Computed values

Q: What does DFT-LDA give for Ti3Nb3Ir2 (R32, rhombohedral)?
A: The computed electronic band gap is 0.0 eV.